Calculated properties

ThAlF7 (space group P2_12_12_1, no. 19) | r²SCAN | calculated band gap 6.85 eV
Fe5MnSi4 (space group C2/m, no. 12) | r²SCAN | calculated band gap 0.00 eV
Sn3PbO8 (space group P2, no. 3) | r²SCAN | calculated band gap 1.14 eV
PtPdCu2O4 (space group Pnnm, no. 58) | r²SCAN | calculated band gap 0.83 eV
Ti4O5 (space group I4/m, no. 87) | PBEsol | calculated band gap 0.00 eV
W6ZnO12 (space group R-3, no. 148) | HSE06 | calculated band gap 2.09 eV
BiAuTe (space group P213) | r²SCAN | calculated band gap 0.00 eV
Mg3ZnO4 (space group C2/m) | an optimally tuned hybrid with spin-orbit coupling | calculated band gap 5.91 eV
MoCa2TeO8 (space group P2, no. 3) | DD-RSH-CAM with spin-orbit coupling | calculated band gap 5.27 eV
Ga20MnY11O48 (space group C2, no. 5) | r²SCANh | calculated band gap 2.70 eV
CsAsS2 (space group C2/m, no. 12) | r²SCAN+rVV10 | calculated band gap 1.37 eV
Mg11Al2O2(NH)2(CN2)9Cl2 (space group P-3m1, no. 164) | r²SCAN+rVV10 | calculated band gap 0.43 eV